Computed values

Q: What does ωB97X-D3(BJ) give for gaseous TeH(NEtMe)⁻ (doublet, in loosely held pieces, anion of: (ethylmethylamido)hydridotellurium)?
A: The Te partial atomic charge (Hirshfeld) is -0.76 e and the Hirshfeld spin population on the Te atom is 0.02.

Task: estimate the ωB97X-D3(BJ) result for gaseous Te(OEt)2 (name: diethoxotellurium).
Answer: Te partial atomic charge (Hirshfeld) 0.31 e and Hirshfeld charge on each ethoxo ligand -0.16 e

Task: estimate the ωB97X-D3(BJ) result for gaseous TeHI⁻ (doublet, anion of: hydridoiodotellurium).
Answer: Te partial atomic charge (Hirshfeld) -0.37 e, H partial atomic charge (Hirshfeld) -0.04 e, I partial atomic charge (Hirshfeld) -0.59 e, Hirshfeld spin population on the Te atom 0.63, Hirshfeld spin population on the H atom 0.01 and Hirshfeld spin population on the I atom 0.36

Q: What does ωB97X-D3(BJ) give for gaseous TeO⁻ (doublet, anion of: tellurium monoxide)?
A: The Te partial atomic charge (Hirshfeld) is -0.47 e, the O partial atomic charge (Hirshfeld) is -0.53 e, the Hirshfeld spin population on the Te atom is 0.59 and the Hirshfeld spin population on the O atom is 0.41.

Task: estimate the ωB97X-D3(BJ) result for gaseous Te(iPr)2⁺ (doublet, cation of: diisopropyltellurium).
Answer: Te partial atomic charge (Hirshfeld) 0.60 e, Hirshfeld charge on each isopropyl ligand 0.20 e, Hirshfeld spin population on the Te atom 0.89 and Hirshfeld spin population on each isopropyl ligand 0.05

Task: estimate the ωB97X-D3(BJ) result for gaseous TeO⁺ (doublet, cation of: tellurium monoxide).
Answer: Te partial atomic charge (Hirshfeld) 1.11 e, O partial atomic charge (Hirshfeld) -0.12 e, Hirshfeld spin population on the Te atom 0.69 and Hirshfeld spin population on the O atom 0.32

Q: What does ωB97X-D3(BJ) give for gaseous TeHMe (name: hydrido(methyl)tellurium)?
A: The Te partial atomic charge (Hirshfeld) is 0.02 e, the Hirshfeld atomic charge of the terminal H on the Te centre is 0.00 e and the net Hirshfeld charge on the Me ligand is -0.02 e.

Task: estimate the ωB97X-D3(BJ) result for gaseous TeH(SiMe3)⁺ (doublet, cation of: hydrido(trimethylsilyl)tellurium).
Answer: Te partial atomic charge (Hirshfeld) 0.50 e, Hirshfeld atomic charge of the terminal H on the Te centre 0.06 e, Hirshfeld charge on the trimethylsilyl ligand 0.44 e, Hirshfeld spin population on the Te atom 0.93, Hirshfeld ρ_s of the terminal H at the central Te 0.01 and Hirshfeld spin population on the trimethylsilyl ligand 0.06

Q: What does ωB97X-D3(BJ) give for gaseous Te(SiH3)2 (name: bis(silyl)tellurium)?
A: The Te partial atomic charge (Hirshfeld) is -0.08 e and the Hirshfeld charge on each silyl ligand is 0.04 e.

Q: What does ωB97X-D3(BJ) give for gaseous TeHMe⁺ (doublet, cation of: hydrido(methyl)tellurium)?
A: The Te partial atomic charge (Hirshfeld) is 0.74 e, the Hirshfeld atomic charge of the terminal H on the Te centre is 0.08 e, the net Hirshfeld charge on the Me ligand is 0.18 e, the Hirshfeld spin population on the Te atom is 0.93, the Hirshfeld ρ_s of the terminal H at the central Te is 0.01 and the Hirshfeld spin population on CH₃ is 0.06.

Q: What does ωB97X-D3(BJ) give for gaseous TeO2(OH) (name: hydroxodioxotellurium)?
A: The Te partial atomic charge (Hirshfeld) is 0.74 e, the min. Hirshfeld charge, single terminal O on central Te is -0.43 e, the most positive charge from Hirshfeld population analysis for a terminal oxygen attached to the tellurium centre is -0.18 e, the OH group charge (Hirshfeld) is -0.12 e, the Hirshfeld spin population on the Te atom is 0.04 and the minimum Hirshfeld spin population on a terminal O atom bonded to the central Te is 0.06.

Q: What does ωB97X-D3(BJ) give for gaseous TeO2⁺ (doublet, cation of: tellurium dioxide)?
A: The Te partial atomic charge (Hirshfeld) is 1.18 e, the algebraically smallest Hirshfeld charge of an individual oxygen atom is -0.17 e, the maximum O partial atomic charge (Hirshfeld) is 0.00 e, the Hirshfeld spin population on the Te atom is 0.05, the least positive Hirshfeld spin population of any oxygen atom is -0.01 and the maximum Hirshfeld N_α − N_β on one O atom is 0.96.